Calculated properties

Task: estimate the r²SCAN result for Zn12InAl6 in R-3m.
Answer: ħω_p (intraband, unscreened) 5.89 eV, smallest principal Drude plasma energy ħω_p 5.63 eV, energy of the lowest plasmon mode 12.92 eV, plasmonic quality factor −ε1/ε2 at 633 nm 1.5, solar absorptance of an opaque sample 15 % and luminous transmittance of a 10 nm thick film 11 %

Q: What does r²SCAN give for Cr₄NbSn in F4̄3m?
A: The absorptive part of the interband relative permittivity at 3 eV is 24 and the absorptive part of the interband relative permittivity at 5 eV is 12.